crystal	space group	case	theory	incompressibility [GPa]	experimental value
Hg5S3SeTe	Imm2	-	Stillinger-Weber (force field)	57	-
Al₆P₅N	P31m	-	PBE	90	-
ordered InAs₀.₂₅P₀.₇₅	P-43m	-	RPBE	53	-
ZnSe	P4/nmm	-	PBE+D3(BJ)	30	ZnSe (zincblende, F-43m): bulk modulus 62 GPa (ultrasonic)
S	P3121	-	PBE	7	S (orthorhombic, Fddd): bulk modulus 7.7 GPa
L12 MgAg₃	Pm-3m	-	EAM (force field)	84	-
Ga₅AlAs₆	R3	-	PET-OMat-S (machine-learned potential)	60	-
W3NbGeSi7	Cm	-	PET-OMat-S (machine-learned potential)	196	-
LaIn₃	Pm-3m	-	PBE	48	-
Hg3S2Se	I-4m2	on the lattice of Cd3S2Se	PBEsol	65	-
Ni₄CdGe	P-6m2	-	PET-OMat-S (machine-learned potential)	153	-
ordered SnS₁.₆Se₀.₄	P3m1	-	MACE-MPA-0+D3(BJ) (machine-learned potential)	38	-